First-principles data

Within DFT (r2SCAN), YPd2Ge2 (yttrium palladium germanide) [I4/mmm, #139] is found to have an yttrium 4d occupation number per atom of 2.0, an occupied Y 4d band center relative to the Fermi level of -2.46 eV, a palladium 4d occupation number per atom of 9.3, an occupied Pd 4d band center relative to the Fermi level of -3.59 eV, a germanium 4s occupation number per atom of 1.3 and an occupied Ge 4s band center relative to the Fermi level of -9.36 eV.
Within r²SCAN+U, MgCrF6 (magnesium chromium fluoride) [P312, #149] is found to have a chromium 3d occupation number per atom of 3.6, an occupied Cr 3d band center relative to the valence band maximum of -3.31 eV, a fluorine 2p occupation number per atom of 5.6 and an occupied F 2p band center relative to the valence band maximum of -3.07 eV.
CsK2TlBr4 (cesium potassium thallium bromide) [P2/m, #10] was studied in r²SCAN+rVV10, where its thallium 6p occupation number per atom equals 0.8, its bromine 4p occupation number per atom equals 5.7 and its occupied Br 4p band center relative to the valence band maximum equals -1.01 eV.
Within r²SCAN+rVV10, BaAu3As3 (barium gold arsenide) [Pm-3n, #223] is found to have an arsenic 4p occupation number per atom of 3.9 and an occupied As 4p band center relative to the Fermi level of -3.50 eV.
Within DFT (r2SCAN), Y2Zn3Ga5 intermetallic [Ibam, #72] is found to have an yttrium 4d occupation number per atom of 2.3, an occupied Y 4d band center relative to the Fermi level of -2.68 eV, a zinc 3d occupation number per atom of 9.9, an occupied Zn 3d band center relative to the Fermi level of -8.13 eV, a gallium 4s occupation number per atom of 1.2 and an occupied Ga 4s band center relative to the Fermi level of -7.22 eV.
Within DFT (r2SCAN), Zr2PdGa3 [Cm] is found to have a zirconium 4d occupation number per atom of 3.0, an occupied Zr 4d band center relative to the Fermi level of -1.92 eV, a palladium 4d occupation number per atom of 9.2, an occupied Pd 4d band center relative to the Fermi level of -3.68 eV, a gallium 4s occupation number per atom of 1.0 and an occupied Ga 4s band center relative to the Fermi level of -7.06 eV.
Y2AlSn [Amm2] was studied in DFT (r2SCAN), where its tin 5p occupation number per atom equals 3.1 and its occupied Sn 5p band center relative to the Fermi level equals -2.44 eV.
CaPt2Al intermetallic [Pmmn, #59] was studied in DFT (r2SCAN), where its platinum 5d occupation number per atom equals 9.3, its occupied Pt 5d band center relative to the Fermi level equals -3.26 eV, its aluminum 3p occupation number per atom equals 2.3 and its occupied Al 3p band center relative to the Fermi level equals -3.59 eV.
Hf2TiInB (hafnium titanium indium boride) [P4/mmm, #123] was studied in DFT (r2SCAN), where its indium 5p occupation number per atom equals 2.6, its occupied In 5p band center relative to the Fermi level equals -2.31 eV, its boron 2p occupation number per atom equals 2.7 and its occupied B 2p band center relative to the Fermi level equals -2.67 eV.
RbTl2BSe3 [P2_1/m, #11] was studied in r²SCAN+rVV10, where its selenium 4p occupation number per atom equals 4.5 and its occupied Se 4p band center relative to the valence band maximum equals -2.25 eV.
C12H8Br2FeN4 [Pnnm] was studied in r²SCAN+rVV10, where its iron 3d occupation number per atom equals 6.2, its occupied Fe 3d band center relative to the valence band maximum equals -3.28 eV, its carbon 2p occupation number per atom equals 2.4, its occupied C 2p band center relative to the valence band maximum equals -6.34 eV, its nitrogen 2p occupation number per atom equals 3.4 and its occupied N 2p band center relative to the valence band maximum equals -5.21 eV.
Within DFT (r2SCAN), Ba5MgAg4 intermetallic [P4/mmm, #123] is found to have a barium 5p occupation number per atom of 6.0, an occupied Ba 5p band center relative to the Fermi level of -14.37 eV, a silver 4d occupation number per atom of 9.9 and an occupied Ag 4d band center relative to the Fermi level of -4.87 eV.
Rb2Li3F5 [Ibam] was studied in DFT (r2SCAN), where its rubidium 4p occupation number per atom equals 6.0, its occupied Rb 4p band center relative to the valence band maximum equals -7.26 eV, its fluorine 2p occupation number per atom equals 5.9 and its occupied F 2p band center relative to the valence band maximum equals -0.76 eV.
Within DFT (r2SCAN), Ra2SrReO6 [R-3] is found to have a rhenium 5d occupation number per atom of 4.0, an occupied Re 5d band center relative to the valence band maximum of -6.27 eV, an oxygen 2p occupation number per atom of 5.1 and an occupied O 2p band center relative to the valence band maximum of -4.32 eV.
Within DFT (r2SCAN), AgAu5 [Amm2] is found to have a silver 4d occupation number per atom of 9.9, an occupied Ag 4d band center relative to the Fermi level of -4.59 eV, a gold 5d occupation number per atom of 9.8 and an occupied Au 5d band center relative to the Fermi level of -4.25 eV.
TlIn2VCl6 (thallium indium vanadium chloride) [P2_1/c, #14] was studied in r²SCAN+U+rVV10, where its thallium 6s occupation number per atom equals 1.9, its occupied Tl 6s band center relative to the valence band maximum equals -4.22 eV, its thallium 6p occupation number per atom equals 0.8, its indium 5s occupation number per atom equals 1.8, its occupied In 5s band center relative to the valence band maximum equals -2.23 eV and its indium 5p occupation number per atom equals 0.9.
Within DFT (r2SCAN), TiCrAs (titanium chromium arsenide) [P-62m, #189] is found to have a titanium 3d occupation number per atom of 3.0, an occupied Ti 3d band center relative to the Fermi level of -2.13 eV, a chromium 3d occupation number per atom of 5.2, an occupied Cr 3d band center relative to the Fermi level of -2.32 eV, an arsenic 4s occupation number per atom of 1.5 and an occupied As 4s band center relative to the Fermi level of -12.63 eV.
Within r²SCAN+rVV10, C24H18N6 [P-1, #2] is found to have a carbon 2p occupation number per atom of 2.7, an occupied C 2p band center relative to the valence band maximum of -5.45 eV, a hydrogen 1s occupation number per atom of 0.6, an occupied H 1s band center relative to the valence band maximum of -6.23 eV, a nitrogen 2p occupation number per atom of 3.5 and an occupied N 2p band center relative to the valence band maximum of -4.86 eV.
La2Pd3ZnGa4 intermetallic [P-4m2, #115] was studied in DFT (r2SCAN), where its lanthanum 5d occupation number per atom equals 2.1, its occupied La 5d band center relative to the Fermi level equals -2.31 eV, its lanthanum 4f occupation number per atom equals 0.2, its occupied La 4f band center relative to the Fermi level equals -1.66 eV, its palladium 4d occupation number per atom equals 9.2 and its occupied Pd 4d band center relative to the Fermi level equals -3.39 eV.
Ce2Fe17N3 (cerium iron nitride) [R-3m, #166] was studied in DFT (r2SCAN), where its cerium 5d occupation number per atom equals 2.4, its occupied Ce 5d band center relative to the Fermi level equals -2.77 eV, its cerium 4f occupation number per atom equals 1.1, its occupied Ce 4f band center relative to the Fermi level equals -0.72 eV, its iron 3d occupation number per atom equals 6.7 and its occupied Fe 3d band center relative to the Fermi level equals -2.69 eV.
Within DFT (r2SCAN), YbNiC2 (ytterbium nickel carbide) [Amm2, #38] is found to have a carbon 2p occupation number per atom of 3.2 and an occupied C 2p band center relative to the Fermi level of -5.40 eV.
Within r²SCAN+rVV10, C14H13NO2 [P-1, #2] is found to have a carbon 2p occupation number per atom of 2.7, an occupied C 2p band center relative to the valence band maximum of -5.25 eV, a hydrogen 1s occupation number per atom of 0.6, an occupied H 1s band center relative to the valence band maximum of -6.20 eV, an oxygen 2p occupation number per atom of 4.5 and an occupied O 2p band center relative to the valence band maximum of -5.00 eV.
LaMg3In2 intermetallic [Immm, #71] was studied in DFT (r2SCAN), where its indium 5p occupation number per atom equals 3.2 and its occupied In 5p band center relative to the Fermi level equals -2.08 eV.
YCoGa intermetallic [C2/m, #12] was studied in DFT (r2SCAN), where its gallium 4p occupation number per atom equals 2.4 and its occupied Ga 4p band center relative to the Fermi level equals -2.53 eV.
ScPtP (scandium platinum phosphide) [P-62m, #189] was studied in DFT (r2SCAN), where its scandium 3d occupation number per atom equals 2.0, its occupied Sc 3d band center relative to the Fermi level equals -2.89 eV, its platinum 5d occupation number per atom equals 8.9, its occupied Pt 5d band center relative to the Fermi level equals -4.04 eV, its phosphorus 3p occupation number per atom equals 3.9 and its occupied P 3p band center relative to the Fermi level equals -4.70 eV.
Within DFT (r2SCAN), La2YIr intermetallic [Pnma, #62] is found to have an iridium 5d occupation number per atom of 8.0 and an occupied Ir 5d band center relative to the Fermi level of -2.74 eV.
BaMg2As2 [I4/mmm] was studied in r²SCAN+rVV10, where its barium 5p occupation number per atom equals 6.0, its occupied Ba 5p band center relative to the valence band maximum equals -13.73 eV, its arsenic 4s occupation number per atom equals 1.8, its occupied As 4s band center relative to the valence band maximum equals -10.11 eV, its arsenic 4p occupation number per atom equals 4.9 and its occupied As 4p band center relative to the valence band maximum equals -1.99 eV.
ZnMnO(AsO4) [Pnma, #62] was studied in r²SCAN+U, where its arsenic 4p occupation number per atom equals 1.2, its occupied As 4p band center relative to the valence band maximum equals -6.20 eV, its oxygen 2p occupation number per atom equals 5.1 and its occupied O 2p band center relative to the valence band maximum equals -3.85 eV.
Within r²SCAN+U, TbMn2O5 [Pbam] is found to have a terbium 5d occupation number per atom of 1.2, an occupied Tb 5d band center relative to the valence band maximum of -3.62 eV, a manganese 3d occupation number per atom of 4.8, an occupied Mn 3d band center relative to the valence band maximum of -3.81 eV, an oxygen 2p occupation number per atom of 5.0 and an occupied O 2p band center relative to the valence band maximum of -3.15 eV.
Within DFT (r2SCAN), TbPd2Si [Pnma] is found to have a terbium 5d occupation number per atom of 2.1, an occupied Tb 5d band center relative to the Fermi level of -2.94 eV, a palladium 4d occupation number per atom of 9.3, an occupied Pd 4d band center relative to the Fermi level of -3.75 eV, a silicon 3p occupation number per atom of 3.0 and an occupied Si 3p band center relative to the Fermi level of -3.59 eV.
Within r²SCAN+rVV10, Sr2IrGa intermetallic [R3m, #160] is found to have an iridium 5d occupation number per atom of 8.4, an occupied Ir 5d band center relative to the Fermi level of -2.42 eV, a gallium 4s occupation number per atom of 1.5, an occupied Ga 4s band center relative to the Fermi level of -6.83 eV, a gallium 4p occupation number per atom of 2.5 and an occupied Ga 4p band center relative to the Fermi level of -2.92 eV.
Within DFT (r2SCAN), ScTiSn intermetallic [P4/nmm, #129] is found to have a scandium 3d occupation number per atom of 1.8, an occupied Sc 3d band center relative to the Fermi level of -1.63 eV, a titanium 3d occupation number per atom of 2.9, an occupied Ti 3d band center relative to the Fermi level of -1.43 eV, a tin 5s occupation number per atom of 1.4 and an occupied Sn 5s band center relative to the Fermi level of -7.93 eV.